Computed values

Calculations on the gas-phase reaction WF4Cl2 → WF3Cl2 + F with ωB97M(2)//PBE0-D3(BJ) yield a BDE at 298 K of 422.8 kJ mol⁻¹. Calculations on the gas-phase reaction HfCl3(NEt2) → HfCl3 + NEt2 with CCSD(T)//PBE0-D3(BJ) (remark: not checked against measurements) yield a BDE at 298 K of 411.4 kJ mol⁻¹. Calculations on the gas-phase reaction W(vtms)(CO)5 → W(CO)5 + SiMe3(vinyl) (vtms: vinyltrimethylsilane) with r2SCAN-D4//PBE0-D3(BJ) (remark: this method missed its lab check) yield a BDE at 298 K of 141.8 kJ mol⁻¹. With PBE0-D3(BJ), we obtain for the gas-phase reaction YHCl2 → YCl2 + H (remark: not checked against measurements) a BDE at 298 K of 281.6 kJ mol⁻¹ and a ΔS(298 K, 1 bar) for the reaction of 102 J/(mol K). With ωB97M-V//PBE0-D3(BJ), we obtain for the gas-phase reaction TaO(NEtMe)3 → TaO(NEtMe)2 + NEtMe (remark: not checked against measurements) a BDE at 298 K of 380.1 kJ mol⁻¹, a G(products) − G(reactants) at 298 K and 1 bar of 318 kJ mol⁻¹, a G(products) − G(reactants) at 500 K and 1 bar of 274 kJ mol⁻¹ and a G(products) − G(reactants) at 700 K and 1 bar of 231 kJ mol⁻¹. Calculations on the gas-phase reaction Zn(NH2)(NMe2) → Zn(NH2) + NMe2 with ωB97M-V//PBE0-D3(BJ) (remark: not checked against measurements) yield a BDE at 298 K of 289.2 kJ mol⁻¹, a G(products) − G(reactants) at 298 K and 1 bar of 239 kJ mol⁻¹, a G(products) − G(reactants) at 500 K and 1 bar of 204 kJ mol⁻¹ and a G(products) − G(reactants) at 700 K and 1 bar of 170 kJ mol⁻¹. With ωB97M(2)//PBE0-D3(BJ), we obtain for the gas-phase reaction Fe(CO)4(SMe2) → Fe(CO)3(SMe2) + CO (remark: this method missed its lab check; far from the other functionals; a ground state's spin is unsure) a BDE at 298 K of 246.3 kJ mol⁻¹. Calculations on the gas-phase reaction BH3 → BH2 + H with ωB97M-V//PBE0-D3(BJ) (remark: not checked against measurements) yield a BDE at 298 K of 444.8 kJ mol⁻¹, a G(products) − G(reactants) at 298 K and 1 bar of 409 kJ mol⁻¹, a G(products) − G(reactants) at 500 K and 1 bar of 384 kJ mol⁻¹ and a G(products) − G(reactants) at 700 K and 1 bar of 357 kJ mol⁻¹. With r2SCAN-D4//PBE0-D3(BJ), we obtain for the gas-phase reaction Ga(tfac)3 → Ga(tfac)2 + tfac (tfac: trifluoroacetylacetonato) (remark: not checked against measurements) a BDE at 298 K of 375.1 kJ mol⁻¹. Calculations on the gas-phase reaction B(SiMe3)3 → B(SiMe3)2 + SiMe3 with ωB97M-V//PBE0-D3(BJ) (remark: not checked against measurements) yield a BDE at 298 K of 355.7 kJ mol⁻¹, a G(products) − G(reactants) at 298 K and 1 bar of 292 kJ mol⁻¹, a G(products) − G(reactants) at 500 K and 1 bar of 247 kJ mol⁻¹ and a G(products) − G(reactants) at 700 K and 1 bar of 203 kJ mol⁻¹. Calculations on the gas-phase reaction Hf(NEt2)(OMe)3 → Hf(NEt2)(OMe)2 + OMe with r2SCAN-D4//PBE0-D3(BJ) (remark: not checked against measurements) yield a BDE at 298 K of 459.8 kJ mol⁻¹. With ωB97M-V//PBE0-D3(BJ), we obtain for the gas-phase reaction VBr2 → VBr + Br (remark: unsure, as CCSD(T) disagrees) a BDE at 298 K of 382.5 kJ mol⁻¹, a G(products) − G(reactants) at 298 K and 1 bar of 344 kJ mol⁻¹, a G(products) − G(reactants) at 500 K and 1 bar of 317 kJ mol⁻¹ and a G(products) − G(reactants) at 700 K and 1 bar of 289 kJ mol⁻¹. With CCSD(T)//PBE0-D3(BJ), we obtain for the gas-phase reaction Sb(SH)3 → Sb(SH)2 + SH (remark: not checked against measurements) a BDE at 298 K of 244.7 kJ mol⁻¹. Calculations on the gas-phase reaction Zn(OH)2 → Zn(OH) + OH with r2SCAN-D4//PBE0-D3(BJ) (remark: not checked against measurements) yield a BDE at 298 K of 399.8 kJ mol⁻¹. With r2SCAN-D4//PBE0-D3(BJ), we obtain for the gas-phase reaction TeMe(NHMe) → TeMe + NHMe (remark: not checked against measurements; spin-orbit coupling is treated only roughly) a BDE at 298 K of 173.0 kJ mol⁻¹. With ωB97M-V//PBE0-D3(BJ), we obtain for the gas-phase reaction TaF5(SMe2) → TaF5 + Me2S (remark: not checked against measurements) a BDE at 298 K of 96.6 kJ mol⁻¹, a G(products) − G(reactants) at 298 K and 1 bar of 50 kJ mol⁻¹, a G(products) − G(reactants) at 500 K and 1 bar of 18 kJ mol⁻¹ and a G(products) − G(reactants) at 700 K and 1 bar of -14 kJ mol⁻¹. Calculations on the gas-phase reaction Ba(nacnac)2 → Ba(nacnac) + nacnac (nacnac: N,N'-dimethyl-2,4-pentanediiminato) with ωB97M(2)//PBE0-D3(BJ) (remark: not checked against measurements) yield a BDE at 298 K of 365.9 kJ mol⁻¹. With ωB97M(2)//PBE0-D3(BJ), we obtain for the gas-phase reaction GeBr → Ge + Br a BDE at 298 K of 332.1 kJ mol⁻¹. Calculations on the gas-phase reaction NbCl5(PH3) → NbCl5 + PH3 with PBE0-D3(BJ) (remark: not checked against measurements) yield a BDE at 298 K of 61.9 kJ mol⁻¹ and a ΔS(298 K, 1 bar) for the reaction of 150 J/(mol K). With ωB97M-V//PBE0-D3(BJ), we obtain for the gas-phase reaction ZnClBr → ZnCl + Br a BDE at 298 K of 369.2 kJ mol⁻¹, a G(products) − G(reactants) at 298 K and 1 bar of 331 kJ mol⁻¹, a G(products) − G(reactants) at 500 K and 1 bar of 304 kJ mol⁻¹ and a G(products) − G(reactants) at 700 K and 1 bar of 277 kJ mol⁻¹. With ωB97M(2)//PBE0-D3(BJ), we obtain for the gas-phase reaction TeMe(NH2) → TeMe + NH2 (remark: not checked against measurements; spin-orbit coupling is treated only roughly) a BDE at 298 K of 223.8 kJ mol⁻¹. With ωB97M-V//PBE0-D3(BJ), we obtain for the gas-phase reaction Fe(dmp)2 → Fe(dmp) + dmp (dmp: 3-dimethylaminopropyl) (remark: not checked against measurements; a ground state's spin is unsure; spin-contaminated) a BDE at 298 K of 327.8 kJ mol⁻¹, a G(products) − G(reactants) at 298 K and 1 bar of 262 kJ mol⁻¹, a G(products) − G(reactants) at 500 K and 1 bar of 215 kJ mol⁻¹ and a G(products) − G(reactants) at 700 K and 1 bar of 168 kJ mol⁻¹. With ωB97M-V//PBE0-D3(BJ), we obtain for the gas-phase reaction NbF4(OEt) → NbF4 + OEt (remark: not checked against measurements) a BDE at 298 K of 371.8 kJ mol⁻¹, a G(products) − G(reactants) at 298 K and 1 bar of 320 kJ mol⁻¹, a G(products) − G(reactants) at 500 K and 1 bar of 281 kJ mol⁻¹ and a G(products) − G(reactants) at 700 K and 1 bar of 242 kJ mol⁻¹. Calculations on the gas-phase reaction ZnCl(NHiPr) → ZnCl + NHiPr with ωB97M(2)//PBE0-D3(BJ) (remark: not checked against measurements) yield a BDE at 298 K of 325.3 kJ mol⁻¹.